Calculated properties

crystal & space group & functional & result \\
\hline
LuAG garnet & - & r2SCAN meta-GGA & average Bader charge of Lu 2.23 e; average Bader charge of Al 2.57 e; average Bader charge of O -1.63 e \\
monoclinic Y$_4$GeSb$_2$Te & P2/m & r2SCAN+rVV10 & average Bader charge of Y 1.73 e; average Bader charge of Ge -2.01 e; average Bader charge of Sb -1.73 e; average Bader charge of Te -1.43 e \\
orthorhombic Y$_4$Ga$_3$Sn & Pmm2 & r2SCAN meta-GGA & average Bader charge of Y 1.56 e; average Bader charge of Ga -1.53 e; average Bader charge of Sn -1.64 e \\
orthorhombic Hf$_2$Ir$_5$Pt & Pbam & r2SCAN meta-GGA & average Bader charge of Hf 1.91 e; average Bader charge of Ir -0.62 e; average Bader charge of Pt -0.73 e \\
LaCu5Ga2 & Immm & r2SCAN meta-GGA & average Bader charge of La 1.54 e; average Bader charge of Cu -0.26 e; average Bader charge of Ga -0.12 e \\
tetragonal Ba$_2$AgRhO$_6$ & I4/m & r2SCAN meta-GGA & average Bader charge of Ag 1.06 e; average Bader charge of Ba 1.61 e; average Bader charge of Rh 1.90 e; average Bader charge of O -1.03 e \\
orthorhombic Ca$_2$NiB$_{10}$ & Pbam & r2SCAN meta-GGA & average Bader charge of Ca 1.51 e; average Bader charge of Ni 0.01 e; average Bader charge of B -0.30 e \\
tetragonal W$_2$MnRh$_9$ & P4/mmm & r2SCAN meta-GGA & average Bader charge of W 1.15 e; average Bader charge of Mn 0.89 e; average Bader charge of Rh -0.35 e \\
Bi2Ga4O9 & Pbam & r2SCAN meta-GGA & average Bader charge of Bi 1.93 e; average Bader charge of Ga 1.99 e; average Bader charge of O -1.31 e \\
τ-boride Ni$_{21}$B$_6$Sb$_2$ & - & r2SCAN meta-GGA & average Bader charge of Ni 0.04 e; average Bader charge of B -0.31 e; average Bader charge of Sb 0.45 e \\
tetragonal K$_2$Sc$_2$Bi$_2$Se & I4/mmm & r2SCAN+rVV10 & average Bader charge of K 0.76 e; average Bader charge of Sc 1.57 e; average Bader charge of Bi -1.60 e; average Bader charge of Se -1.47 e \\
tetragonal Ca$_4$PbSn & P4/mmm & r2SCAN meta-GGA & average Bader charge of Ca 1.35 e; average Bader charge of Pb -2.69 e; average Bader charge of Sn -2.71 e \\
hexagonal CaMg$_3$Rh$_2$ & P6/mmm & r2SCAN meta-GGA & average Bader charge of Ca 1.38 e; average Bader charge of Mg 1.39 e; average Bader charge of Rh -2.78 e \\
monoclinic K$_2$ThMo$_3$O$_{12}$ & C2/c & r2SCAN meta-GGA & average Bader charge of K 0.89 e; average Bader charge of Th 2.89 e; average Bader charge of Mo 2.73 e; average Bader charge of O -1.07 e \\
Y2MgPt3Si4 & P-4m2 & r2SCAN meta-GGA & average Bader charge of Y 1.78 e; average Bader charge of Mg 1.59 e; average Bader charge of Pt -2.21 e; average Bader charge of Si 0.37 e \\
monoclinic KHf(CO$_3$)(PO$_4$) & P2$_1$ & r2SCAN meta-GGA & average Bader charge of K 0.91 e; average Bader charge of Hf 2.81 e; average Bader charge of C 2.31 e; average Bader charge of P 3.92 e; average Bader charge of O -1.42 e \\